Formula & Theory & Remark & Result \\
\hline
amorphous SiO2/largely crystalline HfO2 with an oxide layer of Pr, at 10.9×10¹⁴ cations/cm² & r²SCAN & a learned potential made the glass; this method failed its lab check & ΔVt -0.858 V; change in thickness on adding the layer 4.202 Å; formation energy E_f per cation (crystalline oxide reference) -0.379 eV \\
film of Lu2Ti2O7(110) on ScAlN2(110) [wurtzite (10-10)] & r²SCAN+rVV10 with HSE06 band edges & - & band offset VBM(Lu2Ti2O7) − VBM(ScAlN2) -2.06 eV; band offset CBM(Lu2Ti2O7) − CBM(ScAlN2) -1.99 eV \\